At the HSE06 ΔSCF on r2SCAN+rVV10 geometries level, a Ga atom (bonded to 3 C, and to O of the surface) of intact adsorbed GaEt3 on clean MgO(100) slab (adsorbed at a surface density of 0.71 × 10¹⁴ per cm²) (remark: its lab check passed, but had no case like this; its calibration, in a metal, may not carry over) shows a Ga 2p3/2 BE (vs. E_vac of the adsorbate-free surface, one-point calibration to experiment) of 1120.65 eV.